Calculations on the reaction P=O + HCl → P(Cl)-OH of one molecule with one P=O bond in borophosphosilicate glass with three B and two P to 14 Si (modelled as Si28B6P4O75) (at one 1.45 Å bond picked for a low transition state and for a low product, with the attacked P bonded to 4 O, and the double bond's O to 1 P, with the molecule beside it, before it reacts) with r²SCAN+rVV10 (remark: the glass is a bond-switching model) yield a Bader charge of the attacked P of 3.78 e, a Bader charge of the double bond's O of -1.44 e, a Bader charge of the molecule's Cl of -0.53 e and a Bader charge of the transferred H of 0.47 e.